Within rev-vdW-DF2//r2SCAN+rVV10, ZrCp(NMe2)3 adsorbed on fluorinated β-Ga2O3(010), with 2.9 terminal F and 8.7 bridging F per nm² (molecularly adsorbed at 0.73 per nm²) (remark: not checked against measurements; the surface is metastable, as it has a lower form; a bond of the surface opens) is found to have an adsorption energy (negative if bound) of -2.86 eV.
adsorbed CH3 on the silicon-terminated (111) surface of NiSi2 already bearing 1.7 PF3 per square nanometer (cell cross-section 1.15 nm^2) was studied in optB88-vdW//rev-vdW-DF2 (remark: the same calculation in rev-vdW-DF2 missed its lab check on clean surfaces; an adsorbed state may be short-lived), where its adsorption energy (negative if bound) equals -2.75 eV and its change in adsorption energy from the clean surface (positive if weaker) equals -0.07 eV.
Al(CH3CH(CH2)CH3)Cl2 adsorbate on RuAl(110) with mixed Al/Ru termination was studied in rev-vdW-DF2 (remark: this method missed its lab check), where its adsorption energy (negative if bound) equals -2.57 eV and its formation energy (against Al(s), CH4(g), HCl(g) and H2(g)) equals -2.18 eV.
Within rev-vdW-DF2, HfCpCl3 adsorbed on Hf/N-terminated HfN(100) (remark: this method missed its lab check) is found to have an adsorption energy (negative if bound) of -3.48 eV and a formation energy (against Hf(s), CH4(g), HCl(g) and H2(g)) of -3.05 eV.
Within r2SCAN+rVV10//rev-vdW-DF2, MoF5 adsorbed on C2H5-precovered Mo(110) with 3.6 C2H5 per nm² (cell cross-section 1.12 nm^2) (remark: the same calculation in rev-vdW-DF2 missed its lab check on clean surfaces; it may split as it lands) is found to have an adsorption energy (negative if bound) of -4.92 eV.
C2H4 adsorbed on fluorinated bixbyite Y2O3(111), with 3.1 bridging F per nm² (coverage 0.52 per nm², intact) was studied in RPBE-D3//r2SCAN+rVV10 (remark: not checked against measurements), where its adsorption energy (negative if bound) equals -0.55 eV.
H2 adsorbed on Si-terminated CoSi2(111) precovered with 9.9 Cl per nm² (cell cross-section 1.12 nm^2) was studied in optB88-vdW//rev-vdW-DF2 (remark: the same calculation in rev-vdW-DF2 missed its lab check on clean surfaces; the surface itself rearranges; the layer rearranges into a lower form than its reference; may include a further rebuilding of the surface), where its adsorption energy (negative if bound) equals -0.07 eV and its change in adsorption energy from the clean surface (positive if weaker) equals 0.00 eV.
Within HSE06-D3//r2SCAN+rVV10, Ta(NMe2)5 adsorbed on bare GaN(10-10) (molecularly adsorbed at 0.55 per nm²) (remark: not checked against measurements; at best metastable, as a reacted form is lower in r2SCAN+rVV10) is found to have an adsorption energy (negative if bound) of -2.72 eV.
Within rev-vdW-DF2, RuCp2 adsorbed on bare β-Mo2N(001) (molecularly adsorbed at 0.69 per nm²) (remark: the same calculation in r2SCAN+rVV10 missed its lab check; partly dissociated, with a bond stretched by over 18%; the surface is metastable, as it has a lower form) is found to have an adsorption energy (negative if bound) of -2.32 eV.
Within HSE06-D3//r2SCAN+rVV10, AlEt3 adsorbed on Si(100)-(2×1), with one NH2 and one H on each dimer, and every NH2 on the same side of the row (molecularly adsorbed at 0.85 per nm²) (remark: not checked against measurements; counts from the monomer, though the vapour can be largely dimers) is found to have an adsorption energy (negative if bound) of -1.57 eV.
Within r2SCAN+rVV10//rev-vdW-DF2, Al(CH3)2Cl adsorbed on Al-terminated Al3Ti(110) precovered with 15.0 F per nm² (cell cross-section 1.4 nm^2) (remark: the same calculation in rev-vdW-DF2 missed its lab check on clean surfaces; the surface itself rearranges; the layer rearranges into a higher form than its reference, and a lower one may exist; the layer has a lower arrangement that the search missed; may include a further rebuilding of the surface) is found to have an adsorption energy (negative if bound) of -1.15 eV.
C2H4 adsorbed on Si-terminated HfSi(210) (axes b < c < a) was studied in RPBE//rev-vdW-DF2 (remark: the same calculation in rev-vdW-DF2 missed its lab check), where its adsorption energy (negative if bound) equals -0.27 eV and its formation energy (against CH4(g) and H2(g)) equals 2.16 eV.
Within rev-vdW-DF2, GaEt3 adsorbed on bare Ta(110) (coverage 0.81 per nm², intact) (remark: the same calculation in r2SCAN+rVV10 missed its lab check; at best metastable, as a reacted form is lower in r2SCAN+rVV10) is found to have an adsorption energy (negative if bound) of -2.13 eV.
Within HSE06-D3//r2SCAN+rVV10, ClF3 adsorbed on amorphous HfO2 with 6.7 F per nm² (molecularly adsorbed at 0.84 per nm²) (remark: not checked against measurements; partly dissociated, with a bond stretched by over 18%; one small patch, and a learned potential made the glass; the surface is metastable, as it has a lower form; at best metastable, as a reacted form is lower in r2SCAN+rVV10) is found to have an adsorption energy (negative if bound) of -0.91 eV.
Within rev-vdW-DF2, N2H4 adsorbed on (111)-oriented rhodium after prior adsorption of 1.3 C₅H₅ groups per nm² (cell cross-section 1.57 nm^2) (remark: this method missed its lab check on clean surfaces) is found to have an adsorption energy (negative if bound) of -1.29 eV.
Ta(NtBu)(NEt2)3 adsorbed on bare Al(111) (coverage 0.69 per nm², intact) was studied in r2SCAN+rVV10 (remark: this method missed its lab check; partly dissociated, with a bond stretched by over 18%), where its adsorption energy (negative if bound) equals -1.10 eV.
Within ωB97M-V//r2SCAN+rVV10, adsorbed CHF3 on clean InP(110) (molecularly adsorbed at 0.68 per nm²) (remark: the same calculation in r2SCAN+rVV10 missed its lab check) is found to have an adsorption energy (negative if bound) of -0.37 eV.
NiCl2 adsorbed on the N(CH3)2-precovered (3.5 nm⁻²), Ni/Si-terminated NiSi(111) surface (cell cross-section 1.16 nm^2) was studied in optB88-vdW//rev-vdW-DF2 (remark: the same calculation in rev-vdW-DF2 missed its lab check on clean surfaces; the layer rearranges into a higher form than its reference, and a lower one may exist; it may split as it lands), where its adsorption energy (negative if bound) equals -3.31 eV and its change in adsorption energy from the clean surface (positive if weaker) equals 0.72 eV.
Within rev-vdW-DF2//r2SCAN+rVV10, InMe3 adsorbed on fluorinated monoclinic ZrO2(001), with 7.5 bridging F per nm² (coverage 0.93 per nm², intact) (remark: not checked against measurements) is found to have an adsorption energy (negative if bound) of -0.80 eV.
octafluorocyclobutane adsorbed on Ge(100)-(2×1), with one OH and one H on each dimer, and every OH on the same side of the row (coverage 0.78 per nm², intact) was studied in HSE06-D3//r2SCAN+rVV10 (remark: not checked against measurements), where its adsorption energy (negative if bound) equals -0.30 eV.
HBr adsorbed on Mo/Si-terminated tetragonal MoSi2(110) was studied in optB88-vdW//rev-vdW-DF2 (remark: the same calculation in rev-vdW-DF2 missed its lab check), where its adsorption energy (negative if bound) equals -0.61 eV.
Within r2SCAN+rVV10//rev-vdW-DF2, F adatom on the Ir(111) surface with an initial O areal density of 5.8 nm⁻² (cell cross-section 1.03 nm^2) (remark: the same calculation in rev-vdW-DF2 missed its lab check on clean surfaces) is found to have an adsorption energy (negative if bound) of -3.60 eV and a change in adsorption energy from the clean surface (positive if weaker) of -0.08 eV.
Within RPBE//rev-vdW-DF2, RuCl4 adsorbed on Ru/Si-terminated CsCl-type RuSi(110) precovered with 12.3 H per nm² (0.97 nm² cell) (remark: the same calculation in rev-vdW-DF2 missed its lab check on clean surfaces; the surface itself rearranges; the layer rearranges into a higher form than its reference, and a lower one may exist) is found to have an adsorption energy (negative if bound) of 0.12 eV and a change in adsorption energy from the clean surface (positive if weaker) of 2.46 eV.
Within rev-vdW-DF2, SiH2(NEt2)2 adsorbed on bare TiN(111), ending in Ti (molecularly adsorbed at 0.68 per nm²) (remark: the same calculation in r2SCAN+rVV10 missed its lab check; at best metastable, as a reacted form is lower in r2SCAN+rVV10) is found to have an adsorption energy (negative if bound) of -3.32 eV.
RuCl4* on O-precovered Ru(0001), 9.8 O nm⁻² (cell cross-section 1.02 nm^2) was studied in RPBE//rev-vdW-DF2 (remark: the same calculation in rev-vdW-DF2 missed its lab check on clean surfaces), where its adsorption energy (negative if bound) equals -0.18 eV.
acetic acid adsorbed on AlN(10-10), with one OH on each top Al and one H on each top N (molecularly adsorbed at 1.08 per nm²) was studied in ωB97M-V//r2SCAN+rVV10 (remark: not checked against measurements; the surface is metastable, as it has a lower form), where its adsorption energy (negative if bound) equals -0.84 eV.
Within rev-vdW-DF2//r2SCAN+rVV10, atomic N adsorbed on bare 4H-SiC(11-20) (surface coverage 0.93 /nm²) (remark: the same calculation in r2SCAN+rVV10 missed its lab check; a bond of the surface opens) is found to have an adsorption energy (negative if bound) of -4.62 eV and an adsorption energy (against half a free N2 molecule) of 0.54 eV.
adsorbed AlCl on RhAl(110) (mixed Al/Rh termination, P precoverage 7.9 nm⁻²) (cell cross-section 1.01 nm^2) was studied in rev-vdW-DF2 (remark: this method missed its lab check on clean surfaces; the surface itself rearranges; the layer rearranges into a lower form than its reference; the search may have missed a lower arrangement of the layer), where its adsorption energy (negative if bound) equals -2.19 eV and its change in adsorption energy from the clean surface (positive if weaker) equals 0.85 eV.
Within ωB97M-V//r2SCAN+rVV10, CF4 adsorbed on hydroxylated rutile SnO2(110), with 4.7 terminal OH and 4.7 bridging OH per nm² (molecularly adsorbed at 0.78 per nm²) (remark: not checked against measurements; depends on the slab's thickness) is found to have an adsorption energy (negative if bound) of -0.25 eV.
Within RPBE-D3//r2SCAN+rVV10, SiMe3Cl adsorbed on β-Si3N4(10-10) with 4.5 NH2 and 4.5 NH per nm² (molecularly adsorbed at 0.76 per nm²) (remark: not checked against measurements) is found to have an adsorption energy (negative if bound) of -0.67 eV.
Ni(CH2CHCH2)2 adsorbed on the CH2CHCH2-precovered (2.1 nm⁻²), Al/Ni-terminated NiAl(110) surface (cell cross-section 0.94 nm^2) was studied in rev-vdW-DF2 (remark: this method missed its lab check on clean surfaces), where its adsorption energy (negative if bound) equals -0.79 eV and its change in adsorption energy from the clean surface (positive if weaker) equals 0.17 eV.
Within r2SCAN+rVV10//rev-vdW-DF2, CoCp(CO)2 adsorbed on Co/Si-terminated CoSi(100) precovered with 6.4 Cl per nm² (cell cross-section 1.56 nm^2) (remark: the same calculation in rev-vdW-DF2 missed its lab check on clean surfaces; the surface itself rearranges; the energy of spin polarization is rev-vdW-DF2's; the layer rearranges into a higher form than its reference, and a lower one may exist; the slab's lower magnetic state isn't used) is found to have an adsorption energy (negative if bound) of -1.57 eV and a change in adsorption energy from the clean surface (positive if weaker) of 0.93 eV.